* hexagonal Y<sub>4</sub>Co<sub>19</sub>Ir [P-6m2]: r2SCAN meta-GGA crystallographic density D<sub>x</sub> 8.22 g cm⁻³, formation energy ΔE<sub>cp</sub> relative to the most competing phases 57 meV atom⁻¹, cohesive energy 4.82 eV/atom, total DOS at the Fermi energy 0.88 per eV per atom
* monoclinic Ta<sub>3</sub>Sb<sub>4</sub> [C2/m]: r²SCAN+rVV10 crystallographic density D<sub>x</sub> 11.10 g cm⁻³, formation energy ΔE<sub>cp</sub> relative to the most competing phases 100 meV atom⁻¹, cohesive energy 5.28 eV/atom, total DOS at the Fermi energy 0.38 per eV per atom
* monoclinic Ag<sub>3</sub>InHfO<sub>5</sub> [Cm]: r2SCAN meta-GGA crystallographic density D<sub>x</sub> 8.41 g cm⁻³, formation energy ΔE<sub>cp</sub> relative to the most competing phases 111 meV atom⁻¹, cohesive energy 4.73 eV/atom
* orthorhombic RbTiCdAs<sub>2</sub> [Ibca]: r2SCAN meta-GGA crystallographic density D<sub>x</sub> 4.79 g cm⁻³, formation energy ΔE<sub>cp</sub> relative to the most competing phases 55 meV atom⁻¹, cohesive energy 3.14 eV/atom, total DOS at the Fermi energy 0.21 per eV per atom
* triclinic CuCoIn<sub>2</sub>Se<sub>5</sub> [P1]: r²SCAN+rVV10 crystallographic density D<sub>x</sub> 5.93 g cm⁻³, formation energy ΔE<sub>cp</sub> relative to the most competing phases 44 meV atom⁻¹, cohesive energy 3.59 eV/atom
* triclinic Hf<sub>2</sub>GeO<sub>6</sub> [P-1]: r2SCAN meta-GGA crystallographic density D<sub>x</sub> 9.11 g cm⁻³, formation energy ΔE<sub>cp</sub> relative to the most competing phases 20 meV atom⁻¹, cohesive energy 6.87 eV/atom
* orthorhombic NiCr<sub>2</sub>ZrO<sub>6</sub> [Pca2<sub>1</sub>]: r²SCAN+U crystallographic density D<sub>x</sub> 5.74 g cm⁻³, formation energy ΔE<sub>cp</sub> relative to the most competing phases 58 meV atom⁻¹
* tetragonal SrZrSi [P4/nmm]: r2SCAN meta-GGA crystallographic density D<sub>x</sub> 3.82 g cm⁻³, formation energy ΔE<sub>cp</sub> relative to the most competing phases 267 meV atom⁻¹, cohesive energy 4.45 eV/atom, total DOS at the Fermi energy 0.27 per eV per atom
* orthorhombic CdSn<sub>2</sub>As<sub>2</sub> [F222]: r²SCAN+rVV10 crystallographic density D<sub>x</sub> 5.66 g cm⁻³, formation energy ΔE<sub>cp</sub> relative to the most competing phases 28 meV atom⁻¹, cohesive energy 2.99 eV/atom, total DOS at the Fermi energy 0.01 per eV per atom
* B2 NiAl [Pm-3m]: DFT (PBEsol) crystallographic density D<sub>x</sub> 6.07 g cm⁻³, total DOS at the Fermi energy 0.40 per eV per atom [expt.: density 5.98 g/cm³ (B2)]
* orthorhombic ScAl<sub>3</sub>C<sub>3</sub> [Pnma]: r2SCAN meta-GGA crystallographic density D<sub>x</sub> 3.32 g cm⁻³, formation energy ΔE<sub>cp</sub> relative to the most competing phases -85 meV atom⁻¹, cohesive energy 5.88 eV/atom
* Sn2C [I41/amd]: r2SCAN meta-GGA crystallographic density D<sub>x</sub> 6.35 g cm⁻³, formation energy ΔE<sub>cp</sub> relative to the most competing phases 867 meV atom⁻¹, cohesive energy 3.84 eV/atom, total DOS at the Fermi energy 0.29 per eV per atom